Computed values

Crystal  Symmetry  System  Theory  Result
rhombohedral BaPd<sub>2</sub>Ga (11-20)  R-3m, rhombohedral  film 6.6 angstroms in thickness  HSE06  electronic density of states near the Fermi level (within about 0.2 eV) 0.391 states/eV per atom
CrPt5  -  (010) film, about 12 Å thick, with Au for the outermost Pt  LDA  electronic density of states near the Fermi level (within about 0.2 eV) 0.971 states/eV per atom; spin polarization near E<sub>F</sub> 49.70 %; maximum site-projected spin moment 2.795 μ_B
Y6Ga2Al  P-62m  -  HSE06  electronic density of states near the Fermi level (within about 0.2 eV) 1.013 states/eV per atom
tetragonal FeCoNi<sub>3</sub> (110)  I4mm, tetragonal  film 3.5 angstroms in thickness  PBEsol  electronic density of states near the Fermi level (within about 0.2 eV) 1.540 states/eV per atom; spin polarization near E<sub>F</sub> -74.01 %; maximum site-projected spin moment 2.928 μ_B